DFT results

YCuSe2 (space group P21/c), -3% biaxial strain in the (100) plane; DFT-PBEsol; electron band mass 0.28 m0
LiBiCl4, isolated sheet; DFT-PBEsol; electron band mass 0.50 m0
YPb2TaO6 (space group Pmm2); mBJ; electron band mass 0.46 m0
Na2Pb2Cl3I3 (space group P-4m2), at 0.5 GPa; PBEsol+D3(BJ) (remark: doubtful); electron band mass 0.41 m0
ScTaO4 (space group I-4m2), +1.5% uniaxial strain along [100]; DFT-PBEsol; electron band mass 0.47 m0
MnGeO3 ilmenite, at 5 GPa; LAK; electron band mass 0.34 m0
CdTeMoO6, isolated sheet, +1.5% biaxial strain in its plane; DFT (LDA); electron band mass 1.11 m0
Cu2ZnHfS4 (space group I-4); DFT-PBE; electron band mass 0.57 m0
ScLaO3 (space group R32); DFT-PBEsol; electron band mass 0.90 m0
ferroelectric LiTaO3 (space group R3c), -2% uniaxial strain along [11-20]; DFT-PBEsol (remark: doubtful); electron band mass 0.85 m0
Na2TaO3 (space group C2/m); optB86b-vdW; electron band mass 2.02 m0
Zn3S2Te (space group P3m1); DFT (LDA) (remark: doubtful: the gap is so narrow that the bands may be inverted); electron band mass 0.12 m0
Cd3STe2 (space group Cm), +2.4% biaxial strain in the (001) plane; DFT-PBE (remark: doubtful: the gap is so narrow that the bands may be inverted); electron band mass 0.05 m0
ScPb2TaO6 (space group Pmm2); DFT (LDA); electron band mass 0.32 m0
NaAs (space group P2_12_12_1); TPSS; electron band mass 0.31 m0
PbAl2ZrO6 (space group Imm2); DFT-PBEsol; electron band mass 1.05 m0
Pb2SnTiO6 (space group Fm-3m), -2.25% biaxial strain in the (001) plane, other dimensions held; DFT-PBE; electron band mass 0.26 m0
Zn3SSe2 (space group Cmc2_1), -4.5% biaxial strain in the (100) plane, other dimensions held; DFT-PBE; electron band mass 0.14 m0
Cd7S3Se2Te2 (space group Imm2), -1% biaxial strain in the (010) plane; DFT-PBE; electron band mass 0.07 m0
Ta2O5 (space group Cmmm); DFT-PBEsol (remark: doubtful); electron band mass 0.39 m0
NaAuRe2O8 (space group I-4), at 4.5 GPa; DFT-PBE; electron band mass 0.77 m0
InGa5Al2Te8 (space group P3m1); PBE+D3(BJ) (remark: doubtful: the gap is so narrow that the bands may be inverted); electron band mass 0.34 m0
Sc2InN3 (space group P-3m1), +2.4% shear strain between [0001] and [1-100]; DFT-PBEsol; electron band mass 0.34 m0
wadsleyite (Mg2SiO4) (space group Imma), +0.5% uniaxial strain along [001]; DFT-PBEsol; electron band mass 0.39 m0